DFT results

Formula & System & Functional & Remark & Shortest Ge-Si bond distance [Å] & Longest Ge-Si bond distance [Å] & d(Ge–Si_ads) [Å] \\
\hline
clean p(2×2)-reconstructed Si$_{0.5}$Ge$_{0.5}$(100) surface with asymmetric dimers & surface Ge atom (bonded to 3 Si, and to Si of the adsorbate; 0.5 Å below the adsorbate-free surface's top heavy atom) beside reacted SiHCl3 (split into Cl2HSi (on Ge) and Cl (on Si)), coverage 0.82 per nm² & r²SCAN+rVV10 & one random arrangement of the alloy; other products may be lower & 2.40 & 2.45 & 2.36 \\